Compound; Case; Theory; Remark; Result
amorphous Al2O3 with 7.2 F per nm²; "surface F atom (bonded to 2 Al; 2.4 Å below the adsorbate-free surface's top heavy atom) beside intact adsorbed BCl3, coverage 0.90 per nm²"; r2SCAN+rVV10; "one small patch, and a learned potential made the glass; the surface is metastable, as it has a lower form; partly dissociated, with a bond stretched by over 18%; at best metastable, as a reacted form is lower; a bond of the surface opens"; "shortest F–Al bond 1.80 Å; maximum bond distance r_max(F–Al) 1.92 Å"
bare NiAl(110); "F atom (bonded to 2 Al of the surface; one of 2 alike) of reacted F2 (split into 2 × F (on Al)), coverage 1.08 per nm²"; r2SCAN+rVV10; other products may be lower; "shortest F–Al_surf bond distance 1.86 Å; longest adsorbate–surface F–Al bond 1.93 Å; height relative to the topmost heavy atom of the surface before adsorption 1.5 Å"